First-principles data

We ran r²SCAN on Sc4Pd2In5 in P2/m and found that its computed band gap Eg is 0.00 eV. We ran r²SCAN+U shifted to the HSE06 gap on Mn3V(PO4)4 in Pm and found that its refractive index for 589 nm light polarised parallel to the b-axis is 2.49, its n (λ = 589 nm, E at 23° to c) is 2.04 and its real part of the refractive index at 589 nm with the electric field 23° off the a axis is 2.56. When LiSrPdF6 in C2 is calculated with HSE, the maximum absolute local magnetic moment on Pd (atomic-sphere integration) is 0.62 Bohr magnetons. We ran r²SCAN+rVV10 on PbHg2S2I2 in P4/mbm and found that its n-type DOS effective mass is 0.31 m_0, its effective conduction band density of states (300 K) is 4.3e+18 per cm³, its spacing of the two lowest CBs is 0.17 eV, its hole effective mass mp* is 1.7 m_0, its mh* (DOS) is 3.5 m_0 and its NV (300 K) is 1.6e+20 per cm³. When La2Fe2Si2N in C2/m is calculated with r²SCAN, the number of 5d electrons per lanthanum atom in filled states is 2.1, the occupied La 5d band center relative to the Fermi level is -2.68 eV, the number of 4f electrons per lanthanum atom in filled states is 0.2, the occupied La 4f band center relative to the Fermi level is -2.00 eV, the number of 3d electrons per iron atom in filled states is 6.7 and the occupied Fe 3d band center relative to the Fermi level is -2.68 eV. When InNbS2 in P-6m2 is calculated with HSE, the computed band gap Eg is 0.00 eV. We ran r²SCAN on VFeCoGe in F-43m and found that its number of 3d electrons per vanadium atom in filled states is 3.9, its occupied V 3d band center relative to the Fermi level is -2.62 eV, its number of 3d electrons per iron atom in filled states is 7.0, its occupied Fe 3d band center relative to the Fermi level is -1.95 eV, its number of 3d electrons per cobalt atom in filled states is 7.9 and its occupied Co 3d band center relative to the Fermi level is -2.36 eV. When palladium dioxide in Pnnm is calculated with r²SCAN with spin–orbit coupling, the spin splitting of the valence band is 0.00 meV, the k-linear spin-splitting coefficient of the valence band is 0.00 eV Å, the spin-splitting energy ΔE (CB) is 0.00 meV and the conduction-band spin-splitting coefficient α is 0.00 eV Å.